MgIr2Zn5 [Pmm2, No. 25] by HSE06 => theoretical band gap 0.00 eV
Zn3RuSe8 [R-3, No. 148] by HSE06 => theoretical band gap 1.00 eV
CdTh5S4 [R-3m, No. 166] by r2SCAN => theoretical band gap 0.00 eV
ZrSe4 [P21/m, No. 11] by r2SCAN+rVV10 => theoretical band gap 0.49 eV
brookite TiO2 [Pbca] by r2SCAN => theoretical band gap 2.74 eV [expt.: band gap = 3.0 eV (brookite)]
NaBaAlTeO6 [F-43m] by r2SCAN => theoretical band gap 1.64 eV
BaCoGaN2 [P1, No. 1] by r2SCAN => theoretical band gap 0.00 eV
HgWI6 [P-1, No. 2] by HSE06+D3 => theoretical band gap 0.57 eV
TbInSiO5 [C2/c, No. 15] by r2SCAN (remark: 4f levels left out) => theoretical band gap 3.28 eV
Cs4WS5 [P21/m, No. 11] by HSE06 => theoretical band gap 1.33 eV
Cs2AuBi [Cmme, No. 67] by HSE06 => theoretical band gap 1.27 eV
LuSc3O6 [R-3, No. 148] by r2SCAN => theoretical band gap 4.31 eV